| formula | symmetry | functional | remark | energy relative to the composition-weighted average of Ga2Al4As3Sb3 and Ga2Al4P3Sb3 in their Pm forms [meV/atom] |
|---|---|---|---|---|
| Ga2Al4As2PSb3 | Pm | DFT-HSE06 | doubtful: it includes the strain energy of another functional's geometry | 1.042 |